r2SCAN gives molybdenum on the Al sublattice at the Σ5 (210)[001] symmetric tilt grain boundary in L1₂-ordered Al3Sc (GB solute coverage = 0.89 atoms nm⁻²) a d_min(Mo-Al) of 2.66 Å, a d_min(Mo-Sc) of 2.93 Å and a segregation-induced normal expansion of the grain boundary, relative to the undecorated boundary of -0.02 Å.
r2SCAN gives substitutional Mo on Al sites at the θ-CuAl2 (101)[010] symmetric tilt boundary (GB solute coverage = 4.34 atoms nm⁻²) (remark: a lower structure of the clean boundary exists; the solute changed the boundary's structure) a d_min(Mo-Al) of 2.58 Å, a d_min(Mo-Cu) of 2.87 Å and a segregation-induced normal expansion of the grain boundary, relative to the undecorated boundary of -0.07 Å.